compound  symmetry  system  functional  remark  CBM depth below vacuum [eV]
CuSnBiTe₃ (copper tin bismuth telluride)  No. 11  (010) slab, slab thickness = 4.2 Å  PBEsol  -  3.88
Fr4RbBr5  Immm  (100) surface, 7.7 Å film  PBEsol  -  1.87
Zr₂N₂O  No. 139  (100) slab, slab thickness = 6.0 Å  HISS  -  1.61
Ga₆Te₃SeS₂  No. 8  ultrathin sheet, layer count 1  HSE06+D3(BJ)  doubtful  3.26